First-principles data

crystal; symmetry; case; functional; remark; formation energy [eV]
Nb2CAs MAX phase; -; neutral arsenic-on-carbon antisite, 32-atom supercell, elemental reference states; PET-OMat-S (machine-learned potential); -; 2.3
trigonal ordered Sc0.5In0.5N; P3m1; neutral vacancy on the nitrogen sublattice (site 4 of 6), 36-atom supercell, elemental reference states; DFT (PBE); -; 3.8
MgCdHgTe3; Imm2; neutral Hg vacancy, 30-atom cell, from the pure elements; PET-OMAD-S (machine-learned potential); -; 1.7
hexagonal Hf5Ga3; P6_3/mcm; neutral hafnium-on-gallium antisite, 32-site supercell, μ_Ga at the Ga-rich limit; DFT (PBEsol); doubtful: it includes the strain energy of another functional's geometry; 3.4
trigonal Ga3PAsSb; P3m1; neutral vacancy on the arsenic sublattice, 24-atom supercell, elemental reference states; r2SCAN meta-GGA; doubtful: it includes the strain energy of another functional's geometry; 3.5
rhombohedral TiSn3S8; R-3m; neutral vacancy on the tin sublattice, 24-atom supercell, elemental reference states; MACE-MPA-0 (machine-learned potential); -; 2.4
ZrTi7N4; Amm2; neutral N vacancy (site 1 of 3), 24-atom cell, from the pure elements; PET-MAD-S 1.6 (machine-learned potential); -; 4.8
monoclinic KInP2S7; C2; neutral vacancy on the sulfur sublattice (site 4 of 4), 33-atom supercell, elemental reference states; DFT (PBE); -; 0.6